r2SCAN-L predicts that CoPdAs [P4/nmm] has a formation energy from the elements of -0.29 eV per atom.

SCAN+rVV10 predicts that Ni8Zn [I4/mmm] (remark: doubtful: it includes the strain energy of another functional's geometry) has a formation energy from the elements of -0.03 eV per atom.

DFT-PBEsol predicts that LuZr4In [Cmmm] has a formation energy from the elements of -0.16 eV per atom.

DFT-PBEsol gives K6Na6BiSb3 [Cm] a formation energy from the elements of -0.41 eV per atom.